rhombohedral AlGa3As3Sb (R3m)
functional: PET-MAD-S 1.6 (machine-learned potential)
formation energy: -0.40 eV per atom

trigonal Ga3BN3P (P3m1)
functional: hybrid DFT (HSE06)
calculated smallest direct gap: 1.420 eV

trigonal HgCd5S5Se (P3m1)
functional: PET-MAD-S 1.6 (machine-learned potential)
volume: 26.0 Å³ per atom

cubic Be4Se3O (P-43m), -1% uniaxial deformation along [110]
functional: DFT-LDA
energy relative to the unstrained cell: 0.768 meV/atom
uniaxial stress, positive in tension: -1.843 GPa

monoclinic ZnPb2O2BrCl (Cm)
functional: DFT-LDA
formation energy: -1.39 eV per atom

tetragonal CoIrCaSi2 (I-4m2)
functional: DFT (r2SCAN)
lowest optical phonon at the zone centre (negative if imaginary): 179.9 cm⁻¹

tetragonal HfMgN2 (I4_1/amd), +2.4% uniaxial deformation along [100]
functional: DFT (r2SCAN)
volume: 11.2 Å³ per atom

rhombohedral Zn4CdSe3Te2 (R3m)
functional: PET-MAD-S 1.6 (machine-learned potential)
shear modulus (Hill average): 23.65 GPa
Young's modulus (Hill average): 61.41 GPa
elastic constant C11: 84.97 GPa
elastic constant C12: 32.77 GPa
elastic constant C13: 29.89 GPa
elastic constant C33: 102.5 GPa

orthorhombic AlGa4P4Sb (Imm2), -1% equibiaxial strain in (001)
functional: MACE-MPA-0 (machine-learned potential)
remark: without LO-TO splitting
highest zone-center phonon frequency: 420 cm⁻¹

monoclinic Ga3AlSe2S2 (Pm)
functional: rVV10
hole mass (harmonic mean over directions): 0.247 m_e
shear modulus (Hill average): 18.10 GPa
Young's modulus (Hill average): 46.01 GPa
highest zone-centre vibration of the computed cell: 398.9 cm⁻¹
energy of mixing from Ga2SeS and Al2SeS in the P2/m structure: -11.93 meV/atom
Poisson's ratio (Hill average): 0.271

trigonal In2LaNC2 (P-3m1)
functional: DFT (r2SCAN)
density of states within about 0.2 eV of the Fermi level: 0.824 states/eV per atom
shear modulus (Hill average): 31.49 GPa
Young's modulus (Hill average): 87.32 GPa
elastic constant C11: 200.9 GPa
elastic constant C12: 97.91 GPa
elastic constant C13: 88.80 GPa

rhombohedral BiMgCaBr (R-3m)
functional: r2SCAN+D3(BJ)
volume: 30.2 Å³ per atom

trigonal ZnCaOS (P3m1)
functional: DFT (PBEsol)
volume: 16.9 Å³ per atom

rhombohedral Al5N2P3 (R3m), -0.8% uniaxial deformation along [11-20]
functional: DFT (r2SCAN)
lowest optical phonon at the zone centre (negative if imaginary): 78.62 cm⁻¹

SrGe2Br3Cl3 (Cm)
functional: SCAN+rVV10
hole mass (harmonic mean over directions): 1.237 m_e

alpha-As2Te3 (C2/m), uniaxial [001] strain of -4.5%, laterally clamped
functional: HSE06+D3(BJ)
calculated band gap: 0.49 eV
experiment: unstrained As2Te3 (C2/m): band gap 1.0 eV (298 K)